Calculated properties

r2SCAN+U gives Pb2V3O9 (Cc) a computed electronic band gap with the voids filled by Li atoms of 0.93 eV.